A neutral missing gallium atom in Ga2AlAs3 [#44] (30-atom cell, μi = μi(pure element)) was studied in r2SCAN meta-GGA (remark: doubtful: it includes the strain energy of another functional's geometry), where its formation energy equals 4.2 eV.
Within DFT (PBEsol), a neutral oxygen interstitial in MgZn2Te3 [#156] (24-atom cell, μi = μi(pure element)) is found to have a formation energy of -1.6 eV.
Within SevenNet-0 (machine-learned potential), a neutral missing scandium atom in rocksalt scandium monoarsenide [#225] (32-atom simulation cell, Sc-rich chemical potentials) is found to have a formation energy of 3.9 eV.
A neutral oxygen interstitial in ZrTaB4 [#191] (24-atom cell, μi = μi(pure element)) was studied in DFT-LDA (remark: doubtful: it includes the strain energy of another functional's geometry), where its formation energy equals 1.0 eV.